Simulation summary

Q: What does DFT (r2SCAN) give for Cs2Ba(O2)2 (I-42d, no. 122)?
A: The formation energy is -1.49 eV per atom.